Computed values

Crystal & Symmetry & Case & Theory & Remark & Substitution energy E_sub [eV] \\
\hline
HfMn4In & F-43m, No. 216 & Ta(Hf), 1 in 4 & hybrid DFT (HSE06) & - & 0.55 \\
HfZrCTe & P-3m1, No. 164 & W(Hf), 1 in 8 & PET-MAD-S 1.6 (machine-learned potential) & - & 2.74 \\
CoPd3Si4 & Pm, No. 6 & Au(Co), 1 in 4 & MACE-MPA-0 (machine-learned potential) & - & 1.39 \\
α-Cu3V2O8 & P-1 & Br substituting for O (site 2 of 4), 1 in 16 & optPBE-vdW & doubtful: it includes the strain energy of another functional's geometry & 1.43 \\
SnSi5 & Cmc21 & Ga substituting for Si (site 2 of 5), 1 in 30 & hybrid DFT (HSE06) & - & 0.27 \\
Co3GaAl3 & R-3m, No. 166 & Pb(Ga), 1 in 4 & PET-OMat-S (machine-learned potential) & - & 2.29 \\
Sr4PSe2 & P21/m, No. 11 & Sb(P), 1 in 4 & DFT (r2SCAN) & - & -0.22 \\
LaRh2P2 & Fmmm, No. 69 & As(P) (4-fold site), 1 in 12 & SOGGA & doubtful: it includes the strain energy of another functional's geometry & 0.75 \\
C40 CrSi2 & P6222 & Co substituting for Si, 1 in 18 & rev-vdW-DF2 & doubtful: it includes the strain energy of another functional's geometry & 0.89 \\
TiAg2Cu3Al4 & Cm & Cd substituting for Ag (13-fold site), 1 in 6 & r2SCAN+SOC & doubtful: it includes the strain energy of another functional's geometry & 0.37 \\
ZrPtSe2Te2 & P3m1, No. 156 & I(Se) (next to 3 Zr), 1 in 8 & r2SCAN+D3(BJ) & - & 0.49 \\
Hf2Nb2TiC5 & R3m, No. 160 & Ta(Ti), 1 in 4 & rMS-RPBEl & doubtful: it includes the strain energy of another functional's geometry & 0.30 \\
Ge2As2Te5 & P-3m1, No. 164 & Sb(Ge), 1 in 8 & r2SCAN+rVV10 & - & 0.41 \\
palladium diselenide & P21/c, No. 14 & Ag(Pd), 1 in 12 & hybrid DFT (HSE06) & doubtful: it includes the strain energy of another functional's geometry & 3.38 \\
Hf4GaSnN2 & P-6m2, No. 187 & Zr(Hf) (site 2 of 2), 1 in 16 & r2SCAN+SOC & doubtful: it includes the strain energy of another functional's geometry & -0.15 \\
SrGaSiH & P3m1 & Ge substituting for Ga, 1 in 9 & DFT (r2SCAN) & doubtful & 1.16 \\
palmierite-type Ba3Nb2O8 & - & Sb(Nb), 1 in 4 & DFT (LDA) & doubtful: it includes the strain energy of another functional's geometry & 6.02 \\
La2PdCu3Sn4 & C222, No. 21 & Ge(Sn) (site 2 of 3), 1 in 12 & hybrid DFT (HSE06) & - & 0.12 \\
CuGa4Al & I4/mcm, No. 140 & Ge(Al), 1 in 4 & DFT (r2SCAN) & - & 0.73 \\
BaSrHgSn & F-43m & Bi substituting for Sn, 1 in 8 & DFT (r2SCAN) & - & -0.48 \\
In2GaBAs4 & Pmm2, No. 25 & S(As) (next to 2 B), 1 in 16 & DFT (r2SCAN) & - & -0.79 \\
Au7CuIn2Sb2 & Fmmm, No. 69 & Zn(Au) (6-fold site), 1 in 14 & PET-MAD-S 1.6 (machine-learned potential) & - & 0.38 \\
Cr3Mn3Te8 & R-3m, No. 166 & Mg(Mn) (6-fold site), 1 in 6 & PET-OMat-S (machine-learned potential) & - & -0.98 \\
cubic dititanium carbide & - & Ge(Ti), 1 in 32 & hybrid DFT (HSE06) & doubtful: it includes the strain energy of another functional's geometry & 3.06 \\